DFT results

* alpha-quartz SiO2 (P3221), interstitial Ag, net spin 1 μB at charge 0 and 0 μB at charge -1, in a metastable form at charge -1: r2SCAN (remark: one charge is never the lowest (negative U)) generalized coordinate change ΔQ, charge states 0/-1 2.68 amu^½ Å, maximum displacement of any atom between the q = 0 and q = -1 geometries 0.25 angstrom
* clean ruthenium (0001) surface, inhibitor layer of acetic acid (bound by AcOH → C2H3O2* + ½ H2), 1.57 nm² cell: rev-vdW-DF2//r2SCAN+rVV10 (remark: r2SCAN+rVV10 missed its lab check on layers' densities and losses) reaction energy per added molecule from 5.1 to 6.3 per nm² -1.40 eV, reaction energy per added molecule from 6.3 to 7 per nm² -1.33 eV, reaction energy per added molecule from 7 to 7.6 per nm² -1.07 eV
* a-InGaZnO$_{4}$ model prepared by cooling at 3 K/ps, O atom (neighbours Ga at 1.92 Å (which has 5 O), Zn at 1.97 Å (3 O), In at 2.30 Å (5 O), In at 2.37 Å (6 O); 3.67 Å from the defect) at an O vacancy (charge +2; the missing O was bonded to 1 In, 1 Ga and 1 Zn; nearest metals Zn at 2.3 Å, Zn at 2.8 Å, Ga at 3.0 Å, Ga at 3.0 Å and In at 3.2 Å): LAK ΔSCF on r2SCAN geometries (remark: not checked against measurements; a learned potential made the glass; without the cell's charged background, about 0.2 eV higher per unit of positive charge) O 1s XPS binding energy shift vs. the mean over O atoms in the defect-free film 0.56 eV
* gas-phase ion-pair formation e⁻ + MoMeF2 → MoMeF⁺ + F⁻ + e⁻: ωB97M-V//ωB97X-D3(BJ) (remark: not checked against measurements) reaction threshold energy from thermochemistry at 0 K 10.06 eV
* NH$_{3}$ on Si(111) terminated by one F atom per surface Si atom, coverage 0.87 per nm², intact: ωB97M-V//r2SCAN+rVV10 (remark: not checked against measurements; an idealized termination) electronic adsorption energy ΔE$_{ads}$, exothermic negative -0.42 eV
* amorphous mixed oxide of indium, gallium and zinc in the atomic proportions 1:3:2, O atom (bonded to 1 In, 1 Ga and 1 Zn; 3.40 Å from the defect) at interstitial H (charge -1; as a hydroxyl; nearest metals Zn at 2.4 Å, Zn at 2.5 Å, Ga at 2.5 Å, Zn at 2.8 Å and In at 3.1 Å): LAK on r2SCAN geometries (remark: such values missed their lab check; a learned potential made the glass; metals trap two of the electrons, and in HSE06 such forms are almost never as stable as charge +1; includes a lasting rearrangement of the glass) ¹⁷O C_Q 5.07 MHz
* Ag (Fm-3m), H$_{\mathrm{i}}$: r2SCAN defect relaxation volume (216-site supercell) 3.3 Å³, d$_{min}$(defect–Ag) 2.09 angstrom, Bader charge of the H defect atom -0.20 e
* free pair of neutral nitrogen and barium atoms, lowest electronic state found, head-on collision, by centre-of-mass energy: scalar-relativistic CCSD(T) (remark: not checked against measurements) internuclear separation at closest approach for E = 1 eV 1.575 angstrom, internuclear separation at closest approach for E = 3 eV 1.491 angstrom, internuclear separation at closest approach for E = 10 eV 1.336 angstrom, internuclear separation at closest approach for E = 30 eV 1.151 angstrom, internuclear separation at closest approach for E = 100 eV 0.918 angstrom, internuclear separation at closest approach for E = 300 eV 0.682 angstrom
* 2H-MoS2 (P63/mmc), C on S's site next to F on S's site, 2H polytype, at the measured lattice, charge -1, atom: Mo with 1 C at 1.99 Å, 1 F at 2.23 Å and 4 S at 2.39 to 2.40 Å, 2.0 Å from the defect: HSE06 ΔSCF on r2SCAN geometries (remark: such values missed their lab check, which had only other elements) Mo 3d binding energy shift with respect to the pristine bulk -0.33 eV
* full-Heusler Ni$_{2}$HfSn (Fm-3m), r2SCAN structure: r2SCAN with spin–orbit coupling + Boltzmann transport with a constant mean free path (remark: the same calculation in r2SCAN missed its lab check) apparent charge-carrier density from the modulus of the mean Hall constant at 295 K 1.96 ×10²² cm⁻³, Hall mobility per nm of mean free path at 295 K 2.34 cm² V⁻¹ s⁻¹
* amorphous oxide of Ga and Zn in the atomic ratio 5:1, O atom (bonded to 3 Ga and 1 Zn; 3.26 Å from the defect) at interstitial H (charge -1; as H on metal; nearest metals Ga at 1.6 Å, Ga at 2.4 Å, Ga at 2.9 Å, Ga at 3.0 Å and Zn at 3.1 Å): LAK on r2SCAN geometries (remark: such values missed their lab check; a learned potential made the glass; usually not the lowest form at this charge; the sign means little, as η is near 1) ¹⁷O C_Q -1.14 MHz
* the gas-phase reaction [B(OH)3]2 → 2 B(OH)3: a collision-limit estimate on ωB97M(2)//PBE0-D3(BJ) (remark: not checked against measurements; the dimer is a loose pair) log₁₀ of the upper-bound high-pressure-limit rate coefficient in s⁻¹ at 200 °C 13.0